First-principles data

At the r2SCAN meta-GGA level, Co3BSn (Pm-3m) shows a theoretical band gap E_g of 0.0 eV.
At the HSE06 hybrid DFT level, the (010) surface of Sc5ZrN6 (C2/m) (9.5 Å film) shows an electron work function of 2.2 eV.
According to DFT (PBEsol), Si4CSn3 (Cm) has a Γ-point frequency of the computational cell's topmost phonon branch of 796.4 cm^-1.
According to r2SCAN+D3(BJ), Lu substituting for Hf in HfZr3STe7 (P3m1) (1 in 4) has a substitutional energy of -0.7 eV.
According to DFT (PBEsol), a neutral Te-on-Se antisite defect (site 4 of 5) in Zn6Se5Te (Cm) (36 atoms per supercell, pure elements as reference) has a defect formation energy of 0.6 eV.
According to r2SCAN meta-GGA, C substituting for N (next to 1 Hf and 5 Zr) in Hf3Zr2N5 (I4/mmm) (1 in 25) has an a-axis length of 3.219 Å, a unit-cell edge length c of 22.81 Å, a ⟨d⟩ from the doped site to its 6 NNs of 2.258 Å and a relative change in volume per atom of 0.347 %.
According to DFT (PBEsol), W replacing Cu in Cu3AsS4 (P-43m) (site fraction 1/12) has an average DOS within approximately ±0.4 eV of the Fermi level of 0.326 states/eV per atom.
According to DFT (PBEsol), LaCuIn3 (Fmm2) has an a-axis length of 6.391 Å, a lattice parameter b of 6.406 Å, a unit-cell edge length c of 11.34 Å, a mass per unit volume of 7.822 g cm⁻³, an average nearest-neighbor distance ⟨d_NN⟩ of 2.706 Å and a mean Cu–neighbor distance (5 nearest neighbors) of 2.577 Å.
According to DFT (PBEsol), the (100) surface of Mg3S2Se (Immm) (9.3 Å film) has an E_vac − E_CBM of 3.7 eV.
At the r2SCAN meta-GGA level, Mg7CuSi4 (Pm) (dopants far apart) (remark: doubtful) shows an energy of the pair relative to the two isolated defects of -0.081 eV.
At the GAM level, Fr2Se (110) (Fm-3m) (slab thickness = 14.9 Å) shows a surface energy γ of 0.2 J/m².
At the DFT (PBEsol) level, a neutral S-on-Se antisite defect in a sheet of Pt2S3Se (36-atom simulation cell) (remark: doubtful) shows an E_vac − E_VBM of 6.1 eV.
At the MACE-MPA-0 (machine-learned potential) level, Sb replacing Te (4-fold site) in Tl2SnTe5 (Fmmm) (site fraction 1/20) (remark: doubtful) shows a substitutional energy of 0.1 eV.
At the r2SCAN meta-GGA level, Pd3CuGa2 (110) (P4/mmm) (slab thickness = 8.9 Å) shows an average nearest-neighbor distance ⟨d_NN⟩ of 2.561 Å, a slab thickness between the outermost nuclei of 7.007 Å and a closest atom–atom distance of 2.503 Å.
According to DFT (PBEsol), a neutral missing Ru atom (site 3 of 5) in Ru5Rh (C2/m) (36-atom simulation cell) has an average DOS within approximately ±0.4 eV of the Fermi level of 0.914 states/eV per atom.
At the DFT (PBEsol) level, Ca3MgIn (001) (Cmcm) (slab thickness = 10.9 Å) shows an average DOS within approximately ±0.2 eV of the Fermi level of 0.712 states/eV per atom.
According to DFT-LDA, Cd replacing In in YSc2InN4 (Cmmm) (site fraction 1/6) has a net magnetic moment of the simulation cell (spin only) of 1 μ_B and a maximum local spin moment of 0.154 μ_B.
At the DFT (PBEsol) level, Li substituting for In in antiperovskite Sc3InN (Pm-3m) (1 in 8) shows an average DOS within approximately ±0.4 eV of the Fermi level of 0.516 states/eV per atom.
According to r2SCAN meta-GGA, Cd substituting for Cu in PtCu3 (Pm-3m) (1 in 24) has a substitutional energy of 0.0 eV.
At the HSE06 hybrid DFT level, Ca2AgGa3Al4 (P-4m2) shows an average DOS within approximately ±0.4 eV of the Fermi level of 0.225 states/eV per atom.
At the MS0 level, calcium metagermanate (001) (C2/c) (slab thickness = 5.4 Å) shows an E_vac − E_VBM of 6.1 eV.
At the DFT (PBEsol) level, HfZr3Co4Ni4Zn4 (P-43m) shows a V/N of 13 Å^3/atom.
According to r2SCAN meta-GGA, TiCrAlC (11-20) (P-6m2) (slab thickness = 7.3 Å) (remark: doubtful) has an electron work function of 3.5 eV.
At the DFT (PBEsol) level, Ni substituting for Rh in Ca2Rh3P (R-3m) (1 in 12) shows an average DOS within approximately ±0.4 eV of the Fermi level of 0.496 states/eV per atom.